Compound & Case & Theory & Remark & Result \\
\hline
a free-standing (110) film of 6 cation layers cut from monoclinic (P21/c) ZrO2 & bare & r2SCAN+rVV10 & the same calculation in HSE06 missed its lab check; the k-mesh can miss a band edge & mean bulk-based ionization potential (IP) of the top and bottom surfaces 6.06 eV \\
freestanding (1̄11)-oriented monoclinic Hf₀.₅Zr₀.₅O₂ (P21/c) thin film with a thickness of 5 cation layers & 2 H₂O adsorbed on each side of the slab per 44 Å² cell, alternating Hf and Zr cation planes & r2SCAN+rVV10 & not checked against measurements; sensitive to the arrangement of H; the k-mesh can miss a band edge & IE (higher-E_vac face) 6.59 eV; ionization potential (IP) at the face with the lower vacuum level 6.54 eV; higher-vacuum-level-side electron affinity 2.25 eV; E_vac − E_CBM on the side where the vacuum level is lower 2.20 eV; computed E_gap (counting any surface states) 4.3 eV \\
a free-standing (100) film of 6 cation layers cut from antipolar orthorhombic (Pbca) HfO2 & indexed on a 10.0 × 5.2 × 5.0 Å cell, with 1 × (O replaced by NH) on each face per 26 Å² cell & one-shot HSE06 on r2SCAN+rVV10 orbitals and geometries & this method missed its lab check; sensitive to the arrangement of H; the k-mesh can miss a band edge & mean bulk-based ionization potential (IP) of the top and bottom surfaces 7.88 eV \\